Within DFT-r2SCAN, Mg3TiO4 [Pm-3m, cubic] is found to have a width of the transparency window above the lowest plasmon of 4.30 eV, a C* (CIE L*C*h) of 31, a color coordinate L* of 45, a redness (a*) of 30, a color coordinate b* of -6 and a minimum plasma energy over polarizations of 0.23 eV. Mg2TeBr2 [R3m] was studied in HSE06+D3, where its theoretical band gap equals 2.28 eV. Sc2HfAu3 [P21/m, monoclinic] was studied in DFT-r2SCAN, where its ΔH_f equals -0.76 eV/atom. Ta4NiAl [I422, tetragonal] was studied in DFT-r2SCAN, where its ΔH_f equals -0.20 eV/atom. (OF2)(PF5) [P-1, triclinic] was studied in DFT-HSE06, where its theoretical band gap equals 5.94 eV. Within DFT-r2SCAN, Fe2ZnGa5 [P42/m] is found to have a shear modulus G of 64 GPa and an E-modulus of 156 GPa. Li2Y2MgHfZr3N8 [P3m1, trigonal] was studied in DFT-PBEsol, where its square-wire resistivity ρ (w = 8 nm, T = 300 K) equals 33.2 μΩ cm. Within DFT-r2SCAN, Ba2MoO5 [P4mm, tetragonal] is found to have a ΔH_f of -2.73 eV/atom.